DFT results

According to binary-encounter-Bethe (BEB) theory on Hartree-Fock orbitals with an ωB97M-V threshold, gaseous GaOBr (name: bromooxogallium) (remark: not checked against measurements) has an electron-impact ionization rate coefficient (Maxwellian electrons, kT = 2 eV) of 2.1e-16 m³/s, an electron-impact ionization rate coefficient (Maxwellian electrons, kT = 3 eV) of 1.8e-15 m³/s, an electron-impact ionization rate coefficient (Maxwellian electrons, kT = 5 eV) of 1.2e-14 m³/s and an electron-impact ionization rate coefficient (Maxwellian electrons, kT = 10 eV) of 5.9e-14 m³/s.
At the transition-state theory on optB88-vdW//r2SCAN+rVV10 level, the reaction PhPO3H2 → C6H6O3P* + H* (by O-H scission, opening one of the surface's Si-O bonds; PhPO3H2 = phenylphosphonic acid) on OH-terminated amorphous SiO2 (4.1 OH nm⁻²) (supercell area 1.45 nm², p_gas = 10 Pa) (remark: r2SCAN+rVV10 missed its lab check on sticking probabilities; one patch of a glass that a learned potential made; the product can fall back, so it assumes a further step that takes 1 s; the slab has a lower form; with estimated vibrations) shows a log10 of the net rate per site in s⁻¹, ignoring competing reactions (150 °C) of -6.2, a log10 of the net rate per site in s⁻¹, ignoring competing reactions (250 °C) of -5.2, a log10 of the net rate per site in s⁻¹, ignoring competing reactions (350 °C) of -5.5 and a log10 of the net rate per site in s⁻¹, ignoring competing reactions (450 °C) of -7.0.
According to RPBE on r2SCAN geometries, substitutional Ru (Ru_Zr) in zirconium (Zr) (P6_3/mmc) (remark: not checked against measurements) has a solution energy (against bulk Ru) of 0.12 eV.
At the DFT-r2SCAN level, Bi solute at the Σ9(221)[1-10] STGB in fcc Cu (substituted for Cu where the boundary is most open, one solute atom per 0.77 nm² of grain boundary) (remark: this method missed its lab check) shows a segregation energy from a substitutional site in bulk Cu (negative if bound) of -0.64 eV.
According to DFT-r2SCAN, an O atom (bonded to 3 In; 3.09 Å from the defect) at an O vacancy holding one H (charge -1; as H on metal; the missing O was bonded to 1 In and 2 Ga; nearest metals Ga at 1.6 Å, In at 1.6 Å, Ga at 2.2 Å, In at 3.1 Å and Ga at 3.6 Å) in amorphous InGaZnO4 (cooled at 3 K/ps) (remark: not checked against measurements; a learned potential made the glass; metals trap two of the electrons, and in HSE06 such forms are almost never as stable as charge +1; without the cell's charged background, about 0.2 eV higher per unit of positive charge; with the core hole its sign may differ) has an initial-state O 1s binding-energy shift (relative to its element's mean in the defect-free film) of -0.48 eV and an initial-state O 1s binding-energy shift (relative to the same atom without the defect) of -0.07 eV.
According to rev-vdW-DF2, an adlayer of atomic I on Si/Ti-terminated C54-TiSi2(131) (axes a < b < c) (1.11 nm² cell) has a work function (3.6 per nm²) of 5.27 eV, a mean Bader charge per adsorbate (3.6 per nm²) of -0.41 e, a work function (4.5 per nm²) of 5.17 eV, a mean Bader charge per adsorbate (4.5 per nm²) of -0.40 e, a work function (5.4 per nm²) of 5.06 eV and a mean Bader charge per adsorbate (5.4 per nm²) of -0.39 e.
According to rev-vdW-DF2, CHCC(CH)CHC adsorbed on Ru(10-15) has a shortest bond from adsorbate C to surface Ru of 2.03 Å, a longest C-C bond length within the adsorbate of 1.48 Å and a C-H bond length within the adsorbate of 1.10 Å.
According to HISS, C in an interstitial position (C_i) in β-gallium oxide (C2/m) (spin-polarized, total moment 1 μB at charge state +3 and 0 μB at charge state +2, not the lowest-energy structure but a metastable one at charge state +2) (remark: one charge is never the lowest (negative U); a lower electronic state was found; one vibration describes it poorly; the host also self-traps holes; such barriers missed their lab check, and real ones can be far lower) has a classical capture barrier from the configuration-coordinate curves (hole capture at charge +2) of 0.06 eV and a Marcus capture barrier (hole capture at charge +2) of 0.02 eV.
At the transition-state theory on HSE06-D3(BJ)//r2SCAN+rVV10 level, the reaction N-H* + Ru(PhEt)(Et-chd) → N-Ru(Et-chd)(PhEt·H)* (Ru(PhEt)(Et-chd) = (1-ethyl-1,4-cyclohexadiene)(ethylbenzene)ruthenium) on AlN(0001) with a mixed 3:1 NH2:NH3 termination, one group on every top Al atom (supercell area 1.00 nm², p_gas = 10 Pa) (remark: r2SCAN+rVV10 missed its lab check on sticking probabilities; a lower path may exist; crowded by its periodic images; the polar slab has an unscreened field; with estimated vibrations) shows a log10 of the rate constant of the reaction from the adsorbed state in s⁻¹ (250 °C) of -20.4.
At the DFT-r2SCAN level, layered hexagonal (held flat) AlN with La on 8.33% of the cation sites, with the dopants confined to every second basal plane (stress-free, Al44La4N48 cell) (remark: not checked against measurements) shows a lattice constant a of 3.410 Å and a lattice constant c of 4.240 Å.
At the transition-state theory on rev-vdW-DF2//r2SCAN+rVV10 level, MoO2Cl2 adsorbed on a full inhibitor layer of pivalic acid (bound by tBuCOOH + OH* → C5H9O2* + H2O; 3.6 per nm²) on OH-terminated amorphous Al2O3 (7.2 OH nm⁻²) (supercell area 1.11 nm², p_gas = 10 Pa) (remark: not checked against measurements; one patch of a glass that a learned potential made; the slab has a lower form; with estimated vibrations) shows a log10 of the equilibrium fractional coverage by the intact molecule, ignoring reactions (400 °C) of -11.3.
According to ωB97M-V/C-PCM//B3LYP-D4, the aqueous cleavage of the Si-N bond of Si(NHSiH3)3-NH2 (a cluster model of silicon nitride) by water (helped by H2SO4) (3 further explicit waters, etchant at 1 mol/L, its parts already together, an alternative to the lowest path found, associative path) (remark: this method missed its lab check; ωB97M-V's Si-N barriers are far below those from measured etch rates) has a Gibbs energy barrier at 25 °C (largest rise from the reactants or any minimum reached first) of 60.3 kJ/mol.